Simulation summary

According to r2SCAN meta-GGA, missing O atom near the interface of a GeO₂ film on Ge(001) (0.6 Å into the amorphous GeO2 from interface 1, total charge 0, reaction: among the atoms of Ge-Ge + HCl, a step that breaks Ge-Ge and O-H and forms Ge-Cl, Ge-O, Ge-H and Ge-O) (remark: one path at one site in one model; a more direct path may be much lower; may include a change elsewhere in the stack; only H's modes are counted, with one too many at the saddle; not checked against measurements) has a vibrational zero-point term in the forward activation barrier for ¹H of -0.158 eV, a change in forward barrier height due to zero-point energy, deuterated of -0.112 eV, a change in reverse barrier height due to zero-point energy, H case of -0.108 eV, a ΔZPE of the reverse barrier with deuterium of -0.077 eV, a zero-point energy of the products minus that of the reactants, with hydrogen of -0.050 eV and a ZPE correction to ΔE_rxn with D in place of H of -0.035 eV.
According to r2SCAN meta-GGA, Nᵢ–V_Ir in Al-Ir compound Al₃Ir in P6₃/mmc, #194 (remark: the lattice has imaginary phonons in one or more functionals; a host atom left its site as it relaxed; may depend on the cell's size) has a relaxation volume V_rel calculated with a supercell of 192 lattice sites of -3.1 Å^3, a nearest defect atom–Al distance of 1.89 angstrom and a d(N–vac) of 2.14 angstrom.